Calculated properties

Crystal, Space group, Case, Functional, Remark, Result
HgBeSi2N4, I-4, -, r²SCAN, -, shear modulus 116 GPa; Young's modulus 291 GPa
intermetallic Sc4Mg3Co, P4/mmm, -, "r2SCAN, for the best-conducting or the mean polarisation", above a zero of ε1 at 2.14 eV that is too damped to count, energy of the lowest plasmon for the best-conducting or the mean polarisation 12.44 eV
AgCd2InS4, Cm, -, "HSE06 with spin-orbit coupling where it matters, at 300 K", -, density-of-states mass of the holes in HSE06 1.77 mₑ
indium titanium nitride (In2Ti5N3), R-3m, (01-12) surface plane, r²SCAN, -, surface energy 1.54 J/m2